Computed values

According to LDA, CoS₂Cl₂ (#12) (remark: doubtful: the gap is so narrow that the bands may be inverted) has a hole effective mass (harmonic mean over directions) of 0.936 m_0.
At the r2SCAN+SOC level, Mo₂W₃Nb₄ (#164) shows a mean density of states in a window of roughly ±0.2 eV centred on EF of 0.517 states/eV per atom.